DFT results

Formula, Space group, System, Method, Remark, Result
amorphous indium-zinc oxide (1:1 In:Zn), -, "O atom (bonded to 2 In and 2 Zn at 1.97 to 2.40 Å), sample 2, generated by quenching, no defect introduced", r2SCAN with semicore states, such values missed their lab check; a learned potential made the glass, quadrupole coupling C_Q of ¹⁷O 3.69 MHz
polar orthorhombic (Pca21) ZrO2 with Ce on 25% of the cation sites, -, "stress-free, one quasi-random Zr24Ce8O64 cell", HSE06, not checked against measurements; the polar phase is strongly distorted, lattice constant a 5.331 Å; lattice constant b 5.161 Å; lattice constant c 5.184 Å
TiN(100) (clean surface), -, "MoOF4 adsorbed on a full inhibitor layer of butanethiol (bound by BuSH → C4H9S* + ½ H2; 5.6 per nm²), supercell area of 1.78 nm²", r2SCAN+rVV10, "not checked against measurements; its electronic state is in doubt; the adsorbed precursor is ionized, so this holds only at about one per cell; the reference layer relaxed to a lower form", molecular adsorption energy (negative if bound) -0.72 eV
aqueous cleavage of the P-O bond of PO(OH)2-OSi(OH)3 (a cluster model of phosphosilicate glass) by HF with H3O⁺, -, "associative reaction path, 1 M etchant as a preformed complex, 3 added explicit waters", r2SCAN-D4/SMD//B3LYP-D4, this method missed its lab check, "Gibbs energy of the reactant complex relative to the separated reactants (25 °C) 2.0 kJ/mol; Gibbs energy of the first transition state relative to the separated reactants (P-F forms and H transfer, 25 °C) 76.0 kJ/mol; Gibbs energy of the first intermediate relative to the separated reactants (adduct, 25 °C) 50.6 kJ/mol; Gibbs energy of the second transition state relative to the separated reactants (H transfer, 25 °C) 75.3 kJ/mol; Gibbs energy of the second intermediate relative to the separated reactants (adduct, 25 °C) 75.5 kJ/mol; Gibbs energy of the third transition state relative to the separated reactants (P-O breaks and H transfer, 25 °C) 87.0 kJ/mol"
"methylated amorphous SiO2 as a model for SiOCH, with 2.8 Si–CH3 nm⁻² and 1.4 OH nm⁻²", -, "reaction O-H* + PH3 → O-PH2* + H2, supercell area of 1.45 nm²", r2SCAN+rVV10, one patch of a glass that a learned potential made; the slab may have a lower form, length of the new P-O bond in the product 1.65 Å
formerly bare GaN(10-10) after exchanging 2.0 N per nm² for Cl at 3 Cl per N, -, cell area 0.99 nm², rev-vdW-DF2//r2SCAN+rVV10, -, shift of the vacuum level from the unmodified surface (against the potential deep in the slab) 1.81 eV
gaseous IrCp(CNMe)⁻, -, "doublet, anion of: (cyclopentadienyl)(methyl isocyanide)iridium", ωB97X-D3(BJ), -, zero-point energy 3.536 eV
dissociation of adsorbed SiH3I into adsorbed SiH3 and I on the Ni/Si-terminated NiSi(111) surface, -, -, optB88-vdW//rev-vdW-DF2, the same calculation in rev-vdW-DF2 missed its lab check; the saddle is mainly another motion than the bond's breaking, activation barrier from the adsorbed reactant 0.26 eV; energy of the transition state relative to the gas-phase reactant -0.32 eV
(11-26) twin boundary in WC-type MoP, -, -, r2SCAN, not checked against measurements, work of separation 3.05 J/m²
gaseous Ni(C2H4)(CO), -, name: carbonyl(ethylene)nickel, B2GP-PLYP-D3(BJ)//ωB97X-D3(BJ), not checked against measurements, vertical electron affinity 0.16 eV
AlCpCl adsorbed on Al-terminated θ-CuAl2(001), -, -, rev-vdW-DF2, this method missed its lab check, "formation energy (against Al(s), CH4(g), HCl(g) and H2(g)) 3.65 eV"
dissociation of SiBr3I* into SiBr2I* and Br* on Si-terminated hexagonal MoSi2(10-11), -, -, rev-vdW-DF2, this method missed its lab check; the surface itself rearranges, activation barrier from the adsorbed reactant 0.48 eV; energy of the transition state relative to the gas-phase reactant -0.13 eV
"scandium-doped HfO2 in the polar Pca2_1 phase, Sc on 6.25% of cation sites with compensating V_O on 1.56% of O sites", -, "biaxially strained (-3%) (001) film, single Hf30Sc2O63 SQS, coherent polarization reversal through the tetragonal structure", LDA, not checked against measurements, "energy of the reversed state relative to the start, with the dopants left in place 6.4 meV per formula unit; spontaneous polarization (half the charge switched along c) 60.5 μC/cm²"
bare Ge(100) p(2×2) surface with tilted dimers, -, "surface Ge atom (bonded to 3 Ge, and to Si of the adsorbate; 0.5 Å below the adsorbate-free surface's top heavy atom) beside reacted SiHCl3 (split into Cl2HSi (on Ge) and Cl (on Ge)), adsorption density 0.78 nm⁻²", r2SCAN ΔSCF on r2SCAN+rVV10 geometries, "its lab check passed, but had no case like this; a 3p hole stands in for the 3d one; other products may be lower", "core-level Ge 3d5/2 binding energy (from the vacuum level of the adsorbate-free surface, calibrated to one measured line) 33.90 eV; core-level Ge 3d5/2 binding-energy shift (relative to the substrate's own line) 0.10 eV; initial-state part of the Ge 3d5/2 shift (relative to the substrate's own line) 0.00 eV; final-state (screening) part of the Ge 3d5/2 shift (relative to the substrate's own line) 0.10 eV"
elementary step OBO* + * → BO* + O* on Ir(111), -, -, optB88-vdW//rev-vdW-DF2, not checked against measurements, reaction energy (each species adsorbed separately) 0.67 eV
3-atom Ni cluster on H-passivated Si(111) with one H per surface Si atom, -, "best structure found, including reacted configurations", PBEsol, "the same calculation in r2SCAN+rVV10 missed its lab check; an atom lies within the surface; includes the cost of raising sunken adatoms to the surface; it reacts with the surface, and a lower structure may well be missing", binding energy per atom against isolated adatoms (positive if bound) -0.01 eV
gaseous MoCp(CO)2⁺, -, cation of: dicarbonyl(cyclopentadienyl)molybdenum, ωB97M-V//ωB97X-D3(BJ), a ground state's spin is unsure, ground-state spin multiplicity 3
amorphous In-Ga-Zn-O (In:Ga:Zn = 1:1:2), -, "O atom (neighbours Zn at 1.96 Å (which has 4 O), In at 2.05 Å (4 O), In at 2.14 Å (5 O); 2.45 Å from the defect) at an O vacancy (charge +2; the missing O was bonded to 2 In and 1 Ga; nearest metals In at 2.2 Å, Ga at 2.5 Å, In at 2.5 Å, Zn at 3.4 Å and In at 3.9 Å), broadened by 1 eV, energy scale aligned to the experimental peak of ZnO", r2SCAN with a full core hole, not checked against measurements; a learned potential made the glass; includes a lasting rearrangement of the glass, peak cross-section of the O K-edge absorption (1st of 2 peaks) 0.76 Mb; peak cross-section of the O K-edge absorption (2nd of 2 peaks) 0.90 Mb
"HfCl4 adsorption complex on OH-covered amorphous HfO2, with 6.7 OH groups/nm²", -, 0.84 intact molecules per nm², rev-vdW-DF2//r2SCAN+rVV10, "not checked against measurements; one small patch, and a learned potential made the glass", adsorption energy (negative if bound) -2.36 eV
ion-pair process e⁻ + FeI(CO)3 → [FeI(CO)2]⁻ + [CO]⁺ + e⁻ (gas phase), -, -, B2GP-PLYP-D3(BJ)//ωB97X-D3(BJ), not checked against measurements; the double hybrid and the other functionals disagree; a ground state's spin is unsure, thermochemical threshold energy at 0 K 13.55 eV
unsupported 6-cation-layer (001) slab cleaved from ferroelectric o-HfO2 (Pca21), -, "polar axis ∥ c, 1×2 cell (52 Å²), per cell: 2 OH⁻ added on the (+) face, as many H⁺ on the (−) face, 2 mid-film Hf replaced by Lu, 1 O vacancy", LDA on r2SCAN+rVV10 geometries, not checked against measurements; sensitive to the arrangement of H; its sign can depend on which middle layer the dopants took, change on doping in the vacuum-level step (polarization's positive face minus polarization's negative face) -1.40 eV
amorphous In-Ga-Zn-O (In:Ga:Zn = 3:1:2), -, "Zn atom (bonded to 4 O; 2.07 Å from the defect) at an O vacancy (charge 0; the missing O was bonded to 1 In, 2 Ga and 1 Zn; nearest metals In at 1.7 Å, Ga at 2.0 Å, Zn at 2.1 Å, Ga at 2.2 Å and In at 3.7 Å)", r2SCAN, not checked against measurements; a learned potential made the glass; it may ionize in a larger cell; with the core hole its sign may differ, initial-state Zn 1s binding-energy shift (relative to its element's mean in the defect-free film) 0.72 eV; initial-state Zn 1s binding-energy shift (relative to the same atom without the defect) 0.82 eV
"Si–N hydrolysis at Si(OH)2-NH in cyclic Si(OH)2NH(SiH2NH)3 (silicon nitride cluster model, aq, H3PO4-assisted)", -, "3 additional explicit waters, etchant concentration 1 mol/L, associative mechanism, alternative to the lowest-energy path located", ωB97M-V/C-PCM//B3LYP-D4, this method missed its lab check; ωB97M-V's Si-N barriers are far below those from measured etch rates, Gibbs energy barrier at 25 °C (largest rise from the reactants or any minimum reached first) 64.3 kJ/mol
Pt, Fm-3m, "free-standing 1.36 nm thick (111) film, 6 atomic layers", PBEsol, -, relaxed interlayer spacing (layers 1 and 2 from the top) 2.281 Å; relaxed interlayer spacing (layers 2 and 3 from the top) 2.250 Å; relaxed interlayer spacing (layers 3 and 4 from the top) 2.242 Å
electron-attachment-induced AsH3 loss from gas-phase ZrF4(AsH3) giving ZrF4⁻, -, -, ωB97M-V//ωB97X-D3(BJ), not checked against measurements, thermochemical threshold energy at 0 K -0.27 eV
the gas-phase dissociation BeMe → Be + CH3, -, -, r2SCAN-D4//ωB97X-D3(BJ), not checked against measurements, bond dissociation energy at 0 K 2.38 eV
Al(OEt)3 adsorbed on bare Cu(111), -, 0.67 intact molecules per nm², vdW-DF2, "the same calculation in r2SCAN+rVV10 missed its lab check; counts from the monomer, though the vapour can be largely dimers", adsorption energy (negative if bound) -1.01 eV
reaction Ru(dmpd)* + H* → Ru* + Hdmpd* on Ru(0001), -, "Hdmpd: 2,4-dimethyl-1,3-pentadiene, dmpd: 2,4-dimethylpentadienyl", rev-vdW-DF2, "this method missed its lab check; the saddle is only one stage's, and another may be higher; DFT didn't follow the whole path", activation barrier from the separately adsorbed reactants 1.27 eV
gaseous Te(SMe)2, -, name: bis(methanethiolato)tellurium, ωB97M-V without VV10//ωB97X-D3(BJ), -, dipole moment 0.50 D
reaction Ti(CH3CH(CH2)CH3)(N(CH3)2)2Cl* → Ti(CH3C(CH2)CH3)(N(CH3)2)2Cl* + H* on Al-terminated γ-TiAl(110), -, -, optB88-vdW//rev-vdW-DF2, this method puts whole depositions too far uphill, reaction energy (each species adsorbed separately) 0.08 eV
InGaZnO4, P2/m, "N on O's site next to Si on Ga's site, Ga and Zn ordered in rows, charge +1, spin 1/2, on the O site with 2 Ga and 2 Zn at a mean 2.03 Å, about C1 symmetry, nucleus: Ga with 4 O at 1.86 to 2.15 Å and 1 N at 1.99 Å, 1.99 Å from the atom with the most spin", PBEsol on HSE06 geometries, the isotropic part lacks core polarization, isotropic ⁶⁹Ga hyperfine coupling a -89.7 MHz; axial ⁶⁹Ga hyperfine coupling b (A∥ = a + 2b) -1.05 MHz
a (001) superlattice of rutile TiO2 and HfO2, -, "1 and 3 cation planes in turn, stress-free, space group Cmmm, the ideal rutile cell's axes a ≤ b", PBEsol, not checked against measurements, lattice constant a 4.769 Å; lattice constant b 4.769 Å; lattice constant c 3.148 Å; volume per formula unit 35.81 Å³; largest deviation of a cell angle from 90° 0.1 degrees